First-principles data

Crystal, Space group, System, Theory, Remark, Result
ZnMg2O3, P-3m1, -, DFT-PBEsol, -, volume per atom 9.5 Å3/atom
NbZrCaKO6, F-43m, -, AM05, without LO-TO splitting, highest-frequency Γ mode without LO–TO splitting 890 cm-1
V2CuAuTe4, P-6m2, -, PET-OMat-S (machine-learned potential), -, volume per atom 27.8 Å3/atom
MgZnTe2, P-4m2, +1.6% biaxial strain in the (110) plane, HSE06@PBE, -, calculated E_gap 2.13 eV